First-principles data

r2SCAN+rVV10 run on monoclinic S2Sc4Se3 (C2/m) finished: ωp,a = 3.06 eV, plasma energy along the b direction = 3.33 eV, Drude plasma frequency for E ∥ c = 3.07 eV, largest plasma energy ħω_p along any direction = 3.49 eV
r2SCAN+rVV10 run on cubic Hf2LiS4 (Fd-3m) finished: ωp,a = 2.89 eV, plasma energy along the b direction = 2.89 eV, Drude plasma frequency for E ∥ c = 2.89 eV, largest plasma energy ħω_p along any direction = 2.89 eV
r2SCAN+rVV10 run on cubic NbV2 (Fd-3m) finished: ωp,a = 3.27 eV, plasma energy along the b direction = 3.27 eV, Drude plasma frequency for E ∥ c = 3.27 eV, largest plasma energy ħω_p along any direction = 3.27 eV
r2SCAN+rVV10 run on InF2 (Fm-3m) finished: ωp,a = 3.79 eV, plasma energy along the b direction = 3.79 eV, Drude plasma frequency for E ∥ c = 3.79 eV, largest plasma energy ħω_p along any direction = 3.79 eV
DFT-r2SCAN run on trigonal Be2C5Ta4 (P-3m1) finished: ωp,a = 5.97 eV, plasma energy along the b direction = 5.97 eV, Drude plasma frequency for E ∥ c = 2.28 eV
r2SCAN+rVV10 run on rhombohedral Ba4Bi2CdO12Zn (R-3m) finished: ωp,a = 2.23 eV, plasma energy along the b direction = 2.23 eV, Drude plasma frequency for E ∥ c = 2.06 eV, largest plasma energy ħω_p along any direction = 2.23 eV
r2SCAN+rVV10 run on cubic Cl6Cs2HgSb (Fm-3m) finished: ωp,a = 2.54 eV, plasma energy along the b direction = 2.54 eV, Drude plasma frequency for E ∥ c = 2.54 eV, largest plasma energy ħω_p along any direction = 2.54 eV
DFT-r2SCAN run on trigonal BCu2N (P-3m1) finished: ωp,a = 6.61 eV, plasma energy along the b direction = 6.61 eV, Drude plasma frequency for E ∥ c = 0.03 eV
r2SCAN+rVV10 run on NiAs-type PtBi (P63/mmc) finished: ωp,a = 7.57 eV, plasma energy along the b direction = 7.57 eV, Drude plasma frequency for E ∥ c = 6.61 eV, largest plasma energy ħω_p along any direction = 7.57 eV
r2SCAN+rVV10 run on monoclinic Po3Se4 (C2/c) finished: ωp,a = 2.65 eV, plasma energy along the b direction = 3.52 eV, Drude plasma frequency for E ∥ c = 4.86 eV, largest plasma energy ħω_p along any direction = 4.94 eV
r2SCAN+rVV10 run on cubic In3S4 (Fd-3m) finished: ωp,a = 3.64 eV, plasma energy along the b direction = 3.64 eV, Drude plasma frequency for E ∥ c = 3.64 eV, largest plasma energy ħω_p along any direction = 3.64 eV
r2SCAN+rVV10 run on Ba6PdPt2 (P-3m1) finished: ωp,a = 2.47 eV, plasma energy along the b direction = 2.47 eV, Drude plasma frequency for E ∥ c = 2.15 eV, largest plasma energy ħω_p along any direction = 2.47 eV